| Compound | Symmetry | Method | Result |
|---|---|---|---|
| Hf₂FeCo | P4/mmm, tetragonal | r²SCAN | Im ε_inter at ħω = 3 eV 18; Im ε_inter at ħω = 5 eV 11 |
| Sr₆Ag₅ | Immm, orthorhombic | r²SCAN | Im ε_inter at ħω = 0.5 eV 69; Im ε_inter at ħω = 0.75 eV 30; Im ε_inter at ħω = 1 eV 16; Im ε_inter at ħω = 1.25 eV 11; Im ε_inter at ħω = 1.5 eV 7.4; Im ε_inter at ħω = 2 eV 6.0 |
| Ti₈MoSi₂ | C2/m, monoclinic | r²SCAN | Im ε_inter at ħω = 3 eV 19; Im ε_inter at ħω = 5 eV 9.1 |
| Ni9Ge2Si | P4/mmm | r²SCAN | Im ε_inter at ħω = 3 eV 9.3; Im ε_inter at ħω = 5 eV 8.1 |
| Mn₂FeNiN | P4/mmm, tetragonal | r²SCAN | Im ε_inter at ħω = 3 eV 16; Im ε_inter at ħω = 5 eV 8.0 |
| SrAg₃Ge₂ | C2/m, monoclinic | r²SCAN | Im ε_inter at ħω = 3 eV 9.8; Im ε_inter at ħω = 5 eV 6.8 |
| Y₂IrAl₈ | P4/mmm, tetragonal | r²SCAN | Im ε_inter at ħω = 3 eV 17; Im ε_inter at ħω = 5 eV 11 |
| SrTi3Bi4 | Fmmm | r²SCAN+rVV10 | Im ε_inter at ħω = 0.5 eV 11; Im ε_inter at ħω = 0.75 eV 14; Im ε_inter at ħω = 1 eV 28; Im ε_inter at ħω = 1.25 eV 34; Im ε_inter at ħω = 1.5 eV 30; Im ε_inter at ħω = 2 eV 18 |
| Ca₂MgGaN | P4/mmm, tetragonal | r²SCAN | Im ε_inter at ħω = 3 eV 9.0; Im ε_inter at ħω = 5 eV 3.9 |
| Hf₄MnIn₃ | P4/mmm, tetragonal | r²SCAN | Im ε_inter at ħω = 3 eV 16; Im ε_inter at ħω = 5 eV 11 |
| Sr₂AgIn₇ | P4̄m2, tetragonal | r²SCAN | Im ε_inter at ħω = 3 eV 14; Im ε_inter at ħω = 5 eV 3.7 |
| SrRh₂Zn₃ | P6/mmm, hexagonal | r²SCAN | Im ε_inter at ħω = 0.5 eV 70; Im ε_inter at ħω = 0.75 eV 43; Im ε_inter at ħω = 1 eV 26; Im ε_inter at ħω = 1.25 eV 30; Im ε_inter at ħω = 1.5 eV 19; Im ε_inter at ħω = 2 eV 13 |
| Ca₆PtAg₅ | Cmmm, orthorhombic | r²SCAN | Im ε_inter at ħω = 3 eV 4.8; Im ε_inter at ħω = 5 eV 3.9 |
| Mg₃Rh₂Au | Cmmm, orthorhombic | r²SCAN | Im ε_inter at ħω = 3 eV 9.7; Im ε_inter at ħω = 5 eV 4.1 |
| Hf3Zn3Al | Imm2 | r²SCAN | Im ε_inter at ħω = 0.5 eV 48; Im ε_inter at ħω = 0.75 eV 36; Im ε_inter at ħω = 1 eV 27; Im ε_inter at ħω = 1.25 eV 20; Im ε_inter at ħω = 1.5 eV 18; Im ε_inter at ħω = 2 eV 14 |
| Ag3GaAl3 | P63/m | r²SCAN | Im ε_inter at ħω = 0.5 eV 191; Im ε_inter at ħω = 0.75 eV 122; Im ε_inter at ħω = 1 eV 69; Im ε_inter at ħω = 1.25 eV 50; Im ε_inter at ħω = 1.5 eV 42; Im ε_inter at ħω = 2 eV 23 |
| Ba₂CuGeSi₂ | Fmmm, orthorhombic | r²SCAN | Im ε_inter at ħω = 3 eV 13; Im ε_inter at ħω = 5 eV 7.6 |
| MoFe4Ru | F-43m | r²SCAN | Im ε_inter at ħω = 0.5 eV 99; Im ε_inter at ħω = 0.75 eV 60; Im ε_inter at ħω = 1 eV 37; Im ε_inter at ħω = 1.25 eV 40; Im ε_inter at ħω = 1.5 eV 45; Im ε_inter at ħω = 2 eV 35 |
| NiPtZn₃Sn₂ | P6₃/mmc, hexagonal | r²SCAN | Im ε_inter at ħω = 0.5 eV 54; Im ε_inter at ħω = 0.75 eV 23; Im ε_inter at ħω = 1 eV 13; Im ε_inter at ħω = 1.25 eV 16; Im ε_inter at ħω = 1.5 eV 25; Im ε_inter at ħω = 2 eV 19 |
| CaMg₂In₄ | I4/mmm, tetragonal | r²SCAN | Im ε_inter at ħω = 3 eV 11; Im ε_inter at ħω = 5 eV 2.6 |
| InSn₃Te₄ | P4/mmm, tetragonal | r²SCAN+rVV10 | Im ε_inter at ħω = 0.5 eV 11; Im ε_inter at ħω = 0.75 eV 64; Im ε_inter at ħω = 1 eV 40; Im ε_inter at ħω = 1.25 eV 38; Im ε_inter at ħω = 1.5 eV 46; Im ε_inter at ħω = 2 eV 45 |
| Sb2Se | P-3m1 | r²SCAN+rVV10 | Im ε_inter at ħω = 3 eV 25; Im ε_inter at ħω = 5 eV 5.5 |
| SrNiIn₄ | Cmcm, orthorhombic | r²SCAN | Im ε_inter at ħω = 0.5 eV 77; Im ε_inter at ħω = 0.75 eV 48; Im ε_inter at ħω = 1 eV 43; Im ε_inter at ħω = 1.25 eV 36; Im ε_inter at ħω = 1.5 eV 35; Im ε_inter at ħω = 2 eV 19 |
| ZrTiFe | Imma, orthorhombic | r²SCAN | Im ε_inter at ħω = 0.5 eV 63; Im ε_inter at ħω = 0.75 eV 60; Im ε_inter at ħω = 1 eV 46; Im ε_inter at ħω = 1.25 eV 35; Im ε_inter at ħω = 1.5 eV 32; Im ε_inter at ħω = 2 eV 27 |
| Heusler Ru₂HfSn | Fm3̄m, cubic | r²SCAN | Im ε_inter at ħω = 3 eV 20; Im ε_inter at ħω = 5 eV 21 |
| HoPtIn | P6̄2m, hexagonal | r²SCAN | Im ε_inter at ħω = 3 eV 12; Im ε_inter at ħω = 5 eV 8.2 |
| Ni₂Cu₃Al | Cmmm, orthorhombic | r²SCAN | Im ε_inter at ħω = 0.5 eV 61; Im ε_inter at ħω = 0.75 eV 42; Im ε_inter at ħω = 1 eV 32; Im ε_inter at ħω = 1.25 eV 24; Im ε_inter at ħω = 1.5 eV 22; Im ε_inter at ħω = 2 eV 18 |
| Y₄GaSbTe₂ | P2/m, monoclinic | r²SCAN+rVV10 | Im ε_inter at ħω = 3 eV 8.5; Im ε_inter at ħω = 5 eV 9.1 |
| AgGeTeS | Cm, monoclinic | r²SCAN+rVV10 | Im ε_inter at ħω = 3 eV 8.0; Im ε_inter at ħω = 5 eV 8.6 |
| BaSrAuAl | R3m, rhombohedral | r²SCAN+rVV10 | Im ε_inter at ħω = 3 eV 2.2; Im ε_inter at ħω = 5 eV 3.7 |
| Hf3Pt12In | P4/mmm | r²SCAN | Im ε_inter at ħω = 3 eV 23; Im ε_inter at ħω = 5 eV 9.7 |
| AsP | C2/m | r²SCAN+rVV10 | Im ε_inter at ħω = 3 eV 5.6; Im ε_inter at ħω = 5 eV 13 |